Relaxed structures from a DFT study of C on Ge's site next to interstitial H in Ge (Fd-3m); at the measured lattice

They can include metastable forms, forms that only their symmetry keeps from distorting, and reference structures, such as a clean host or a free molecule. Many lattices were held, and may come from another functional. Learned potentials proposed many of the starting structures, and made any amorphous part.

A supercell with the defect (1 C, 63 Ge and 1 H atoms, net moment 1 μB), relaxed in r2SCAN:
65
Lattice="-11.3141 0.0001 0 -0.0001 11.3155 0 0 0 -11.3156" pbc="T T T"
H -2.518 8.798 -10.971
Ge -4.841 0.637 -10.613
Ge -10.608 0.706 -10.559
Ge -7.81 3.505 -10.602
Ge -2.11 3.548 -10.595
Ge -4.998 6.317 -10.618
Ge -10.677 6.474 -10.613
Ge -7.767 9.205 -10.595
C -1.876 9.439 -10.329
Ge -0.783 8.056 -9.279
Ge -3.259 10.533 -9.279
Ge -6.315 2.086 -9.215
Ge -0.677 2.161 -9.164
Ge -9.228 5 -9.215
Ge -3.52 4.979 -9.2
Ge -6.336 7.795 -9.2
Ge -9.154 10.639 -9.164
Ge -7.739 0.729 -7.759
Ge -2.074 0.713 -7.769
Ge -4.936 3.538 -7.803
Ge -10.585 3.576 -7.759
Ge -7.777 6.379 -7.803
Ge -2.102 6.462 -7.841
Ge -10.602 9.242 -7.769
Ge -4.853 9.214 -7.841
Ge -3.541 2.101 -6.394
Ge -6.373 4.942 -6.396
Ge -0.715 4.996 -6.388
Ge -9.214 7.774 -6.394
Ge -3.525 7.79 -6.363
Ge -6.319 10.601 -6.388
Ge -9.176 2.138 -6.349
Ge -0.673 10.643 -6.324
Ge -2.124 3.499 -4.978
Ge -4.959 6.356 -4.984
Ge -7.815 9.191 -4.978
Ge -10.584 0.73 -4.906
Ge -4.932 0.697 -4.942
Ge -7.768 3.546 -4.94
Ge -10.617 6.383 -4.942
Ge -2.11 9.206 -4.944
Ge -3.56 4.907 -3.592
Ge -6.407 7.755 -3.592
Ge -6.368 2.103 -3.538
Ge -0.722 2.094 -3.487
Ge -9.212 4.947 -3.538
Ge -0.712 7.796 -3.515
Ge -9.221 10.594 -3.487
Ge -3.519 10.604 -3.515
Ge -2.135 6.306 -2.19
Ge -5.009 9.181 -2.19
Ge -7.773 0.693 -2.101
Ge -10.621 3.542 -2.101
Ge -4.957 3.522 -2.129
Ge -7.793 6.358 -2.129
Ge -2.12 0.636 -2.013
Ge -10.679 9.196 -2.013
Ge -3.724 7.591 -0.922
Ge -9.218 2.096 -0.705
Ge -3.525 2.14 -0.704
Ge -6.407 4.908 -0.72
Ge -0.718 4.978 -0.698
Ge -9.175 7.791 -0.704
Ge -6.336 10.597 -0.698
Ge -0.805 10.51 -0.43

A supercell with the defect (1 C, 63 Ge and 1 H atoms, net moment 1 μB), relaxed in HSE06:
65
Lattice="-11.3141 0.0001 0 -0.0001 11.3155 0 0 0 -11.3156" pbc="T T T"
H -2.515 8.8 -10.97
Ge -4.839 0.634 -10.606
Ge -10.607 0.708 -10.559
Ge -7.81 3.505 -10.598
Ge -2.115 3.543 -10.601
Ge -5.003 6.313 -10.613
Ge -10.681 6.476 -10.606
Ge -7.771 9.2 -10.601
C -1.876 9.44 -10.331
Ge -0.788 8.065 -9.28
Ge -3.251 10.527 -9.28
Ge -6.312 2.088 -9.211
Ge -0.679 2.163 -9.169
Ge -9.227 5.003 -9.211
Ge -3.52 4.975 -9.201
Ge -6.34 7.795 -9.201
Ge -9.151 10.637 -9.169
Ge -7.739 0.726 -7.76
Ge -2.069 0.712 -7.77
Ge -4.937 3.54 -7.797
Ge -10.589 3.576 -7.76
Ge -7.775 6.378 -7.797
Ge -2.102 6.46 -7.845
Ge -10.602 9.246 -7.77
Ge -4.855 9.213 -7.845
Ge -9.182 2.132 -6.354
Ge -3.536 2.101 -6.395
Ge -6.37 4.945 -6.389
Ge -0.713 5 -6.387
Ge -9.213 7.779 -6.395
Ge -3.529 7.786 -6.368
Ge -6.315 10.603 -6.387
Ge -0.674 10.642 -6.32
Ge -2.118 3.498 -4.978
Ge -4.957 6.358 -4.977
Ge -7.817 9.197 -4.978
Ge -10.586 0.728 -4.9
Ge -4.932 0.702 -4.942
Ge -7.773 3.542 -4.946
Ge -10.613 6.383 -4.942
Ge -2.115 9.201 -4.948
Ge -3.555 4.905 -3.593
Ge -6.41 7.761 -3.593
Ge -6.366 2.11 -3.539
Ge -0.719 2.095 -3.481
Ge -9.205 4.949 -3.539
Ge -0.711 7.796 -3.519
Ge -9.219 10.596 -3.481
Ge -3.519 10.604 -3.519
Ge -2.128 6.301 -2.193
Ge -5.013 9.187 -2.193
Ge -7.77 0.699 -2.101
Ge -10.616 3.544 -2.101
Ge -4.957 3.526 -2.127
Ge -7.789 6.358 -2.127
Ge -2.119 0.632 -2.012
Ge -10.683 9.197 -2.012
Ge -3.737 7.578 -0.936
Ge -9.215 2.099 -0.704
Ge -3.529 2.134 -0.707
Ge -6.408 4.907 -0.717
Ge -0.714 4.978 -0.697
Ge -9.18 7.786 -0.707
Ge -6.337 10.601 -0.697
Ge -0.807 10.509 -0.423

A supercell with the defect (1 C, 63 Ge and 1 H atoms, net moment 1 μB), relaxed in PBEsol:
65
Lattice="-11.3141 0.0001 0 -0.0001 11.3155 0 0 0 -11.3156" pbc="T T T"
H -2.535 8.781 -10.988
Ge -4.839 0.632 -10.609
Ge -10.611 0.704 -10.556
Ge -7.809 3.506 -10.59
Ge -2.116 3.542 -10.599
Ge -4.999 6.317 -10.609
Ge -10.682 6.476 -10.609
Ge -7.773 9.199 -10.599
C -1.885 9.43 -10.337
Ge -0.787 8.064 -9.287
Ge -3.251 10.528 -9.287
Ge -6.31 2.083 -9.213
Ge -0.68 2.162 -9.166
Ge -9.231 5.005 -9.213
Ge -3.52 4.972 -9.197
Ge -6.343 7.796 -9.197
Ge -9.153 10.635 -9.166
Ge -7.738 0.726 -7.759
Ge -2.073 0.709 -7.769
Ge -4.938 3.536 -7.797
Ge -10.589 3.576 -7.759
Ge -7.778 6.377 -7.797
Ge -2.096 6.459 -7.847
Ge -10.605 9.242 -7.769
Ge -4.856 9.219 -7.847
Ge -9.183 2.131 -6.355
Ge -3.536 2.104 -6.395
Ge -6.373 4.942 -6.393
Ge -0.712 5 -6.386
Ge -9.211 7.779 -6.395
Ge -3.527 7.788 -6.374
Ge -6.315 10.603 -6.386
Ge -0.673 10.642 -6.321
Ge -2.118 3.498 -4.971
Ge -4.956 6.359 -4.985
Ge -7.817 9.197 -4.971
Ge -10.586 0.728 -4.899
Ge -4.931 0.703 -4.942
Ge -7.773 3.542 -4.945
Ge -10.611 6.384 -4.942
Ge -2.115 9.2 -4.95
Ge -3.558 4.913 -3.595
Ge -6.402 7.757 -3.595
Ge -6.365 2.11 -3.539
Ge -0.717 2.096 -3.478
Ge -9.204 4.95 -3.539
Ge -0.709 7.799 -3.521
Ge -9.219 10.598 -3.478
Ge -3.516 10.607 -3.52
Ge -2.126 6.308 -2.188
Ge -5.007 9.189 -2.188
Ge -7.77 0.702 -2.099
Ge -10.613 3.544 -2.099
Ge -4.953 3.53 -2.128
Ge -7.785 6.362 -2.128
Ge -2.117 0.63 -2.01
Ge -10.684 9.198 -2.01
Ge -3.729 7.586 -0.927
Ge -9.214 2.1 -0.701
Ge -3.528 2.135 -0.709
Ge -6.407 4.908 -0.72
Ge -0.715 4.975 -0.695
Ge -9.179 7.787 -0.709
Ge -6.34 10.601 -0.695
Ge -0.811 10.505 -0.425

A supercell with the defect (1 C, 63 Ge and 1 H atoms, net moment 1 μB), relaxed in RPBE:
65
Lattice="-11.3141 0.0001 0 -0.0001 11.3155 0 0 0 -11.3156" pbc="T T T"
H -2.536 8.78 -10.987
Ge -4.84 0.632 -10.606
Ge -10.61 0.704 -10.559
Ge -7.811 3.504 -10.591
Ge -2.116 3.541 -10.601
Ge -4.996 6.319 -10.608
Ge -10.682 6.475 -10.606
Ge -7.774 9.199 -10.601
C -1.891 9.425 -10.342
Ge -0.789 8.058 -9.285
Ge -3.257 10.526 -9.285
Ge -6.31 2.085 -9.213
Ge -0.68 2.163 -9.167
Ge -9.23 5.005 -9.213
Ge -3.517 4.974 -9.197
Ge -6.341 7.798 -9.197
Ge -9.152 10.636 -9.167
Ge -7.737 0.726 -7.759
Ge -2.072 0.709 -7.771
Ge -4.938 3.54 -7.799
Ge -10.588 3.578 -7.759
Ge -7.775 6.377 -7.799
Ge -2.094 6.459 -7.846
Ge -10.605 9.243 -7.771
Ge -4.857 9.221 -7.846
Ge -9.184 2.131 -6.354
Ge -3.538 2.102 -6.397
Ge -6.372 4.943 -6.391
Ge -0.714 5 -6.383
Ge -9.212 7.777 -6.397
Ge -3.529 7.786 -6.374
Ge -6.315 10.602 -6.383
Ge -0.673 10.642 -6.318
Ge -2.117 3.495 -4.975
Ge -4.956 6.359 -4.982
Ge -7.82 9.199 -4.975
Ge -2.116 9.199 -4.952
Ge -10.585 0.73 -4.897
Ge -4.931 0.704 -4.941
Ge -7.773 3.542 -4.946
Ge -10.61 6.384 -4.941
Ge -3.554 4.91 -3.595
Ge -6.405 7.761 -3.595
Ge -6.366 2.111 -3.538
Ge -0.72 2.096 -3.477
Ge -9.203 4.949 -3.538
Ge -0.709 7.8 -3.521
Ge -9.219 10.596 -3.477
Ge -3.515 10.607 -3.521
Ge -2.123 6.306 -2.19
Ge -5.008 9.192 -2.19
Ge -7.768 0.701 -2.1
Ge -10.614 3.546 -2.1
Ge -4.954 3.531 -2.128
Ge -7.783 6.361 -2.128
Ge -2.116 0.63 -2.012
Ge -10.685 9.2 -2.012
Ge -3.723 7.592 -0.924
Ge -9.216 2.099 -0.704
Ge -3.53 2.134 -0.709
Ge -6.406 4.909 -0.714
Ge -0.714 4.975 -0.693
Ge -9.181 7.785 -0.709
Ge -6.34 10.602 -0.693
Ge -0.812 10.504 -0.429
